Formula & Space group & Case & Theory & Remark & Result \\
\hline
Mo(110) with one threefold-site O atom per two top-layer Mo atoms (2×1 periodicity) & - & C atom (bonded to 2 H, C and Ga; one of 3 alike) of intact adsorbed GaEt3, areal coverage of 0.89 per square nanometer & r2SCAN+rVV10 & at best metastable, as a reacted form is lower & C-H bond distance 1.10 Å; interatomic distance between bonded C atoms 1.52 Å; C-Ga bond distance 1.99 Å; height along the surface normal, measured from the adsorbate-free slab's topmost heavy atom 2.5 Å \\
clean Si-Co-Si trilayer-terminated CoSi$_2$(111) & - & C atom (in C3H5O; bonded to 2 H and 2 C) of reacted EtCOOH (split into C3H5O (on Co and Si) and OH (on Si)), areal coverage of 0.91 per square nanometer & r2SCAN+rVV10 & other products may be lower & C-H bond distance 1.09 Å; length of the shortest carbon–carbon bond 1.50 Å; maximum bond distance r$_{max}$(C–C) 1.53 Å; height along the surface normal, measured from the adsorbate-free slab's topmost heavy atom 2.6 Å \\
α-cristobalite SiO2(101) with 4.9 single silanols per nm² & - & C atom (in a molecule with no bond to the surface; bonded to H, 2 C and Ru; C-C 1.44 to 1.52 Å, C-Ru 2.16 Å; one of 4 alike) of intact adsorbed (benzene)(1,3-cyclohexadiene)ruthenium, coverage 0.61 per nm² & r2SCAN+rVV10 & - & C-H bond distance 1.09 Å; height along the surface normal, measured from the adsorbate-free slab's topmost heavy atom 1.9 Å \\
hydroxylated monoclinic HfO2(-111), with 2.3 terminal OH and 2.3 bridging OH per nm² & - & C atom (bonded to H, C and N; one of 2 alike) of intact adsorbed 1,3-dimethylimidazol-2-ylidene, coverage 0.76 per nm² & r2SCAN+rVV10 & - & C-H bond distance 1.08 Å; interatomic distance between bonded C atoms 1.35 Å; C-N bond distance 1.38 Å; height along the surface normal, measured from the adsorbate-free slab's topmost heavy atom 2.9 Å \\
pristine NiAl (110) facet & - & C atom (in C2H5; bonded to 2 H and C, and to Al and 2 Ni of the surface) of reacted GaEt3 (split into C4H10Ga (on Al and Ni) and C2H5 (on Al and Ni)), areal coverage of 1.08 per square nanometer & r2SCAN+rVV10 & other products may be lower & C-H bond distance 1.11 Å; interatomic distance between bonded C atoms 1.55 Å; adsorbate–surface C–Al bond length 2.13 Å; shortest C–Ni_surf bond distance 2.35 Å; max. C-Ni bond length (adsorbate-substrate) 2.36 Å; height along the surface normal, measured from the adsorbate-free slab's topmost heavy atom 1.7 Å \\
adsorbate-free Ir(111) & - & C atom (bonded to H and 2 C, and to 2 Ir of the surface; C-C 1.45 to 1.48 Å, C-surface Ir 2.14 to 2.34 Å) of intact adsorbed CoCp2, areal coverage of 0.98 per square nanometer & r2SCAN+rVV10 & partly dissociated, with a bond stretched by over 18% & C-H bond distance 1.18 Å; height along the surface normal, measured from the adsorbate-free slab's topmost heavy atom 1.8 Å \\
adsorbate-free Al(111) & - & C atom (bonded to 2 H, O and C) of intact adsorbed EtOH, areal coverage of 0.91 per square nanometer & r2SCAN+rVV10 & - & C-H bond distance 1.09 Å; C-O bond distance 1.46 Å; interatomic distance between bonded C atoms 1.51 Å; height along the surface normal, measured from the adsorbate-free slab's topmost heavy atom 3.3 Å \\
adsorbate-free Ta(110) & - & C atom (in CH3O; bonded to 3 H and O) of reacted MeOH (split into CH3O (on Ta) and H (on Ta)), areal coverage of 0.81 per square nanometer & r2SCAN+rVV10 & other products may be lower & C-H bond distance 1.09 Å; C-O bond distance 1.45 Å; height along the surface normal, measured from the adsorbate-free slab's topmost heavy atom 2.8 Å \\
clean Si(100)-p(2×2) surface with asymmetric dimers & - & C atom (in C6H16NSi; bonded to 3 H and C; one of 4 alike) of reacted SiH3(NiPr2) (split into C6H16NSi (on Si) and H (on Si)), areal coverage of 0.85 per square nanometer & r2SCAN+rVV10 & other products may be lower & C-H bond distance 1.09 Å; interatomic distance between bonded C atoms 1.53 Å; height along the surface normal, measured from the adsorbate-free slab's topmost heavy atom 3.3 Å \\
β-Si3N4(0001) with 6.0 F and 6.0 NH per nm² & - & C atom (in C4H10AlO; bonded to 3 H and C; one of 2 alike) of reacted AlMe2(OiPr) (split into C4H10AlFO (with F from the slab, on F) and CH3 (on Si)), areal coverage of 0.67 per square nanometer & r2SCAN+rVV10 & other products may be lower & C-H bond distance 1.09 Å; interatomic distance between bonded C atoms 1.52 Å; height along the surface normal, measured from the adsorbate-free slab's topmost heavy atom 2.5 Å \\
bare W(110) & - & C atom (bonded to H and 2 C, and to 2 W of the surface; C-C 1.46 to 1.47 Å, C-surface W 2.43 to 2.45 Å; one of 2 alike) of intact adsorbed PhSH, coverage 0.88 per nm² & r2SCAN+rVV10 & at best metastable, as a reacted form is lower & C-H bond distance 1.11 Å; height along the surface normal, measured from the adsorbate-free slab's topmost heavy atom 2.0 Å \\
gaseous vinyltrimethylsilane (SiMe3(vinyl)) & - & C atom (bonded to 3 H and Si; one of 3 alike), in the isolated-molecule limit & r2SCAN+rVV10 & - & C-H bond distance 1.09 Å; C-Si bond distance 1.87 Å \\
adsorbate-free Ru(0001) & - & C atom (in CH3N; bonded to 3 H and N) of the adsorbed product of the step NMe2* → NMe* + CH3* (earlier: NMe2 is adsorbed alone), areal coverage of 0.99 per square nanometer & r2SCAN+rVV10 & the product may have lower forms & C-H bond distance 1.09 Å; C-N bond distance 1.46 Å; height along the surface normal, measured from the adsorbate-free slab's topmost heavy atom 2.7 Å \\
gaseous (1,5-cyclooctadiene)(ethylcyclopentadienyl)iridium (Ir(EtCp)(cod)) & - & C atom (bonded to 2 H and 2 C; C-C 1.53 Å; one of 4 alike), in the isolated-molecule limit & r2SCAN+rVV10 & - & C-H bond distance 1.09 Å \\
hafnium zirconate & Pc & H–C complex ($\mathrm{H_{i}}$–$\mathrm{C_{O}}$), orthorhombic (polar), (001) planes occupied alternately by Hf and Zr, defect charge -1, O site with CN = 4, C1 local symmetry & HSE06 at r2SCAN's lattice & - & C–H bond length at the defect 1.099 Å \\
clean NiSi(010) surface (indexed in Pnma with b as the shortest axis) & - & C atom (in CH3Al; bonded to 3 H and Al) of reacted AlHMe2 (split into CH4Al (on Ni and Si) and CH3 (on Si)), areal coverage of 0.89 per square nanometer & r2SCAN+rVV10 & the thin slab distorts; the surface is metastable, as it has a lower form; other products may be lower & C-H bond distance 1.09 Å; C-Al bond distance 1.96 Å; height along the surface normal, measured from the adsorbate-free slab's topmost heavy atom 3.4 Å \\
H/4H-SiC(000$\bar{1}$) (1 ML, atop C) & - & surface C atom (bonded to H and 3 Si; level with the surface's top heavy atom; one of 12 alike) & r2SCAN+rVV10 & - & C-H bond distance 1.10 Å; C-Si bond distance 1.87 Å \\
OH-terminated amorphous Al$_2$O$_3$ (7.2 OH nm⁻²) & - & C atom (bonded to H and 2 C, and to Al of the surface) of intact adsorbed MgCp2, areal coverage of 0.90 per square nanometer & r2SCAN+rVV10 & one small patch, and a learned potential made the glass; the surface is metastable, as it has a lower form; partly dissociated, with a bond stretched by over 18%; a bond of the surface opens & C-H bond distance 1.09 Å; length of the shortest carbon–carbon bond 1.45 Å; maximum bond distance r$_{max}$(C–C) 1.46 Å; adsorbate–surface C–Al bond length 2.08 Å; height along the surface normal, measured from the adsorbate-free slab's topmost heavy atom 0.3 Å \\
gaseous N,N'-dimethyl-2,4-pentanediimine (enamine) (Hnacnac) & - & C atom (bonded to 3 H and N; C-N 1.44 Å), in the isolated-molecule limit & r2SCAN+rVV10 & - & C-H bond distance 1.09 Å \\
monoclinic ZrO$_2$($\bar{1}$11) hydroxylated to 4.5 bridged OH groups/nm² & - & C atom (in C3H9Si; bonded to 3 H and Si; one of 3 alike) of reacted SiMe3Cl (split into C3H9Si (on O) and Cl (on Zr)), areal coverage of 0.75 per square nanometer & r2SCAN+rVV10 & other products may be lower & C-H bond distance 1.09 Å; C-Si bond distance 1.87 Å; height along the surface normal, measured from the adsorbate-free slab's topmost heavy atom 1.7 Å \\
O/TiN(111) (1 ML in bulk-continuation N sites, 1/3 of the O present as OH) & - & C atom (in C6H19N2Si, which has no bond to the surface; bonded to 3 H and Si; C-Si 1.87 Å) of reacted SiMe2(NMe2)2 (turned into C6H19N2Si (with H from the slab, with no bond to the surface)), areal coverage of 1.08 per square nanometer & r2SCAN+rVV10 & an idealized termination; other products may be lower & C-H bond distance 1.09 Å; height along the surface normal, measured from the adsorbate-free slab's topmost heavy atom 5.2 Å \\
pristine RuAl (110) facet & - & C atom (in C11H22HfN3; bonded to H and 2 C, and to Ru of the surface; one of 2 alike) of reacted HfCp(NMe2)3 (split into C11H22HfN3 (on Al and Ru) and H (on Ru)), areal coverage of 1.00 per square nanometer & r2SCAN+rVV10 & other products may be lower & C-H bond distance 1.09 Å; length of the shortest carbon–carbon bond 1.41 Å; maximum bond distance r$_{max}$(C–C) 1.46 Å; adsorbate–surface C–Ru bond length 2.38 Å; height along the surface normal, measured from the adsorbate-free slab's topmost heavy atom 2.2 Å \\
clean C54-TiSi$_2$(001) slab & - & C atom (bonded to 3 H and C; 2.9 Å above the adsorbate-free surface's top heavy atom) of intact adsorbed acetone, areal coverage of 0.64 per square nanometer & r2SCAN+rVV10 & the thin slab distorts; the surface is metastable, as it has a lower form & C-H bond distance 1.09 Å; interatomic distance between bonded C atoms 1.52 Å \\
bare MgO(100) & - & C atom (in CHO2; bonded to H and 2 O) of reacted HCOOH (split into CHO2 (on Mg) and H (on O)), coverage 0.71 per nm² & r2SCAN+rVV10 & other products may be lower & C-H bond distance 1.10 Å; shortest C-O bond distance 1.25 Å; C-O bond length (max) 1.27 Å; height along the surface normal, measured from the adsorbate-free slab's topmost heavy atom 2.7 Å \\
gaseous 1-ethylcyclopentadiene (EtCpH) & - & C atom (bonded to H and 2 C; C-C 1.35 to 1.50 Å), isolated molecule & r2SCAN+rVV10 & - & C-H bond distance 1.08 Å \\
GaN(10$\bar{1}$0) surface with every topmost Ga capped by one NH$_2$ and every topmost N by one H & - & C atom (in C3H9Si; bonded to 3 H and Si; one of 3 alike) of the adsorbed product of the step N-H* + SiMe3(NMe2) → N-SiMe3* + HNMe2, areal coverage of 1.01 per square nanometer & r2SCAN+rVV10 & the product may have lower forms & C-H bond distance 1.09 Å; C-Si bond distance 1.89 Å; height along the surface normal, measured from the adsorbate-free slab's topmost heavy atom 1.9 Å \\
hydroxylated anatase TiO$_2$(001) at a terminal OH coverage of 4.7 nm⁻² & - & C atom (in C5H16NSi, which has no bond to the surface; bonded to 3 H and Si; C-Si 1.85 Å; one of 2 alike) of reacted SiMe3(NMe2) (turned into C5H16NSi (with H from the slab, with no bond to the surface)), areal coverage of 0.78 per square nanometer & r2SCAN+rVV10 & the real surface's full reconstruction is left out; other products may be lower & C-H bond distance 1.09 Å; height along the surface normal, measured from the adsorbate-free slab's topmost heavy atom 2.2 Å \\
adsorbate-free Cu(111) & - & C atom (in C2H5; bonded to 2 H and C, and to 3 Cu of the surface) of reacted ZnEt2 (split into C2H5Zn (on Cu) and C2H5 (on Cu)), areal coverage of 0.67 per square nanometer & r2SCAN+rVV10 & other products may be lower & C-H bond distance 1.11 Å; interatomic distance between bonded C atoms 1.54 Å; shortest C–Cu_surf bond distance 2.21 Å; max. C-Cu bond length (adsorbate-substrate) 2.28 Å; height along the surface normal, measured from the adsorbate-free slab's topmost heavy atom 1.8 Å \\
dimerized (100) surface of Si$_{0.5}$Ge$_{0.5}$ with (2×1) periodicity and one hydrogen atom adsorbed on each dimer atom & - & C atom (in C2H5; bonded to 3 H and C) of reacted AlEt3 (split into C4H10Al (on Ge) and C2H5 (on Si)), areal coverage of 0.82 per square nanometer & r2SCAN+rVV10 & one random arrangement of the alloy; other products may be lower & C-H bond distance 1.09 Å; interatomic distance between bonded C atoms 1.53 Å; height along the surface normal, measured from the adsorbate-free slab's topmost heavy atom 2.8 Å \\
pristine AlN (10$\bar{1}$0) facet & - & C atom (in CH3Ga; bonded to 3 H and Ga) of reacted GaMe3 (split into CH3Ga (on Al and N) and 2 × CH3 (on Al)), areal coverage of 1.08 per square nanometer & r2SCAN+rVV10 & other products may be lower & C-H bond distance 1.09 Å; C-Ga bond distance 1.93 Å; height along the surface normal, measured from the adsorbate-free slab's topmost heavy atom 3.2 Å \\
gaseous tetraethyltin (SnEt4) & - & C atom (bonded to 2 H, C and Sn; one of 4 alike), in the isolated-molecule limit & r2SCAN+rVV10 & - & C-H bond distance 1.09 Å; interatomic distance between bonded C atoms 1.53 Å; C-Sn bond distance 2.17 Å \\